Simulation summary

Formula  Symmetry  Case  Theory  Remark  Result  experiment
Y3CBi  Cmmm  (110) surface  BEEF-vdW, on RPBE's structures  -  BEEF-vdW oxygen adsorption energy E_ads -3.39 eV  -
Mg3HgS4  P-43m  -  r2SCAN+rVV10  -  calculated density 3.59 g/cm^3; decomposition energy (negative if stable) 57 meV atom⁻¹; atomisation energy per atom 3.59 eV per atom  -
Mg2VO3  P-3m1  -  r2SCAN, with HSE06's ε∞  -  highest zone-centre phonon wavenumber with the longitudinal-optical (LO) correction 715 cm-1; static birefringence Δn(0) 0.0339  -
CuMn2P2O8  #2  -  r2SCAN+U  -  compression modulus 87 GPa  -
4H-BaRhO3  P63/mmc  -  r2SCAN+DMFT at 600 K, paramagnetic, with an assumed rate for phonons  with mostly assumed scattering  DMFT-calculated specific electrical resistance at 600 K 264 μΩ·cm; S (DMFT, 600 K) 29.2 μV K⁻¹  -
AlCu2S3  #9  -  r2SCAN+rVV10  without scattering by electrons; metallic, and in good metals electrons carry most of the heat; the lattice part leaves out scattering by electrons, so may be too high  aa component of the lattice thermal conductivity tensor at 300 K (BTE with r2SCAN force constants) 11.62 W m⁻¹ K⁻¹; phonon thermal conductivity along b at 300 K from r²SCAN Boltzmann transport calculations 10.34 W m⁻¹ K⁻¹; c-axis lattice thermal conductivity at 300 K from the Boltzmann transport equation with r2SCAN 11.98 W m⁻¹ K⁻¹; direction-averaged phonon thermal conductivity of the isotopically pure crystal at 300 K from the Boltzmann transport equation with r2SCAN 11.30 W m⁻¹ K⁻¹; LTC in the direction of easiest heat flow at 300 K from the phonon Boltzmann equation at the r2SCAN level 12.15 W m⁻¹ K⁻¹  -
Pt2MnSe6(2 0 -1) surface  #12  -  r²SCAN  -  E_surf 0.04 J/m2  -
Cu6GdO8I  #225  temperature: 300  GGA-PBEsol  without scattering by electrons or spins; metallic, and in good metals electrons carry most of the heat; the lattice part leaves out scattering by electrons, so may be too high  largest principal value of the PBEsol BTE lattice thermal conductivity tensor at 300 K 11.22 W m⁻¹ K⁻¹; directionally averaged isotopically pure lattice thermal conductivity κ_lat at 300 K from the Boltzmann transport equation with the PBEsol functional 11.43 W m⁻¹ K⁻¹; PBEsol lattice thermal conductivity κa at T = 300 K from the Peierls–Boltzmann equation 11.22 W m⁻¹ K⁻¹; lattice thermal conductivity along the b axis at 300 K from the Boltzmann transport equation with PBEsol 11.22 W m⁻¹ K⁻¹; lattice thermal conductivity κl parallel to c at T = 300 K from Boltzmann transport calculations with the PBEsol functional 11.22 W m⁻¹ K⁻¹  -
Ag2BaGeTe4(0 0 1) surface  #23  -  r²SCAN  -  E_surf 0.27 J/m2  -
InBiS2(0 1 2) surface  #26  -  r2SCAN+rVV10  perhaps lowered by a distortion  E_surf 0.49 J/m2  -
Pb(OH)Br (lead bromide hydroxide)  #12  -  r2SCAN+rVV10  -  formation energy from the elements -1.19 eV per atom  -
Al2Ge2O7  #15  -  r2SCANh  without LO-TO splitting  highest-frequency Γ mode without LO–TO splitting 997 cm-1  -
Hf3Ti2Al3  R-3m  (01-18) surface  r²SCAN  -  E_surf 1.84 J/m2  -
diamond cubic elemental silicon  -  -  a fit to the RPA's screening (on r2SCAN's bands)  -  inverse screening radius 1.23 Å⁻¹  -
Sr5Li6  #65  -  GGA-PBEsol  -  elastic shear modulus 7 GPa; elastic modulus (E) 18 GPa  -
ordered Mg0.5Zn0.5S  #122  -  HSE  -  calculated energy gap 3.98 eV  -
Mn4BaCl12  #204  -  r2SCAN+DMFT at 600 K with no U on the anions  -  ratio of DMFT to DFT optical spectral weight up to 0.5 eV 54 %; visible light transmittance of a 10 nm metal film (DMFT) 81 %; α_sol (flat metal surface, DMFT) 87 %; optical absorption coefficient α at λ = 633 nm (DMFT) 10.4 per μm; DMFT-calculated reflectivity R at λ = 633 nm 13 %; Eg (paramagnetic, DMFT optics) 0.0 eV  -
W4BaO12  #229  -  r²SCAN  -  net spin moment 0.00 Bohr magnetons per atom  -
orthorhombic SrSnO3  Pnma  -  r²SCAN  -  LTC in the direction of easiest heat flow at 300 K from the phonon Boltzmann equation at the r2SCAN level 5.03 W m⁻¹ K⁻¹  -
BiNaO2  #15  -  HSE06 with independent particles, at long wavelengths  -  static-limit birefringence Δn(0) at the HSE06 independent-particle level 0.107; long-wavelength refractive index (HSE06-IPA) 2.13  -
CuAu-ordered In0.5Al0.5As  #115  -  r2SCAN, from the elastic constants  -  longitudinal elastic wave velocity of the polycrystalline aggregate 4.90 km/s; polycrystalline transverse sound velocity 2.75 km/s; ΘD (elastic) 307 K  -
hexagonal GaTe  P63/mmc  -  r2SCAN+D4  -  formation energy from the elements -0.42 eV per atom  GaTe (C2/m): formation enthalpy -78 kJ/mol (298 K, calorimetry)
ordered Mg0.25Cd0.75S  #215  -  HSE  -  calculated minimum direct band gap 2.65 eV; calculated band gap in the presence of spin-orbit coupling 2.63 eV; calculated density 4.11 g/cm^3; decomposition energy (negative if stable) 9 meV atom⁻¹  -
Hf6ON2  #162  spin-orbit: if heavy  the bands' velocities (r2SCAN, with PBEsol's spin-orbit correction)  -  r2SCAN plasma frequency 3.28 eV  -